Simulation summary

rhombohedral magnesium hafnate in R$\bar{3}$ by TM (remark: doubtful) => electron band mass 0.60 m_e
BeZnMg6S8 in Amm2 by DFT-LDA => electron band mass 0.24 m_e
orthorhombic BiSbS$_{2}$I$_{2}$ in Pmn2$_{1}$ by DFT-LDA => electron band mass 0.32 m_e
monoclinic SnPt$_{3}$S$_{4}$Se$_{4}$ in Cm by optB88-vdW (remark: doubtful: the gap is so narrow that the bands may be inverted) => electron band mass 0.43 m_e